{"compound": "Al₂PAs", "space_group": "I4̄2d, No. 122", "system": "(110) facet, 7.9-Å-thick slab", "method": "PBEsol", "surface energy [J/m²]": 0.89}
{"compound": "Pb₆Se₅Te", "space_group": "C2/m, No. 12", "system": "neutral lead vacancy (site 1 of 2), supercell of 36 atoms", "method": "r2SCAN", "mean outward shift of the defect site's first shell of neighbours [Å]": 0.065, "largest shift of a host atom [Å]": 0.220}
{"compound": "Sn₂CuPt₉", "space_group": "P4/mmm, No. 123", "system": "zinc incorporated on the platinum sublattice (site 4 of 4), on 1 of 18 sublattice sites", "method": "r2SCAN", "substitution energy [eV]": -0.99}
{"compound": "Al₂PSb", "space_group": "I4̄2d, No. 122", "system": "(110) facet, 8.2-Å-thick slab", "method": "PBEsol", "ionization potential [eV]": 5.27}
{"compound": "Au₄MgSr₂Ge₃", "space_group": "P4̄m2, No. 115", "system": "nickel incorporated on the gold sublattice (site 1 of 3), on 1 of 16 sublattice sites", "method": "r2SCAN", "substitution energy [eV]": 0.22}
{"compound": "TiTe₄", "space_group": "P4/mcc, No. 124", "system": "(110) facet, 18.2-Å-thick slab", "method": "MACE-MPA-0 (machine-learned potential)", "surface energy [J/m²]": 0.17}
{"compound": "SrH₂PbO₂Br₂", "space_group": "Cm, No. 8", "system": "(010) facet, 4.0-Å-thick slab", "method": "sX-LDA", "computed smallest direct gap [eV]": 3.947}
{"compound": "V₃WSeTe₇", "space_group": "Cm, No. 8", "method": "HSE06", "density of states within about 0.4 eV of the Fermi level [states/eV per atom]": 0.170, "spin polarisation near the Fermi level [%]": 18.53, "largest spin moment on one atom [μB]": 1.471}
{"compound": "LaRhGe", "space_group": "P63/mmc", "system": "(11-20) surface, 8.5 Å film", "method": "PBEsol", "work function [eV]": 3.88}
{"compound": "Sn₄HfSSe₉", "system": "phosphorus incorporated on the selenium sublattice (site 2 of 9) in a sheet, on 1 of 18 sublattice sites", "method": "mBEEF", "remark": "doubtful", "net spin moment of the cell [μB]": 0.996}
{"compound": "InBPAs", "space_group": "Pmm2, No. 25", "system": "neutral boron vacancy, supercell of 32 atoms", "method": "HSE06", "density of states within about 0.4 eV of the Fermi level [states/eV per atom]": 0.199}
{"compound": "AgPd₄Ca₅", "space_group": "P4/mmm, No. 123", "system": "(101) facet, 13.7-Å-thick slab", "method": "r2SCAN+SOC", "density of states within about 0.2 eV of the Fermi level [states/eV per atom]": 0.447}
{"compound": "ZrPbO4", "space_group": "I41md", "method": "PBEsol", "remark": "without LO-TO splitting", "highest zone-center phonon frequency [cm⁻¹]": 717}
{"compound": "La2YLuO6", "space_group": "R3", "system": "neutral Y-on-La antisite (site 1 of 2), 30-atom cell, from the pure elements", "method": "r2SCAN", "formation energy [eV]": -0.41}
{"compound": "SrAs", "space_group": "Immm", "system": "neutral As vacancy, 32-atom cell", "method": "r2SCAN", "computed widest gap near the Fermi level [eV]": 0.338, "computed gap between filled and empty levels [eV]": 0.000}
{"compound": "Ir₅Mo₄Mg", "space_group": "P4/mmm, No. 123", "method": "r2SCAN", "volume [Å³ per atom]": 14.8}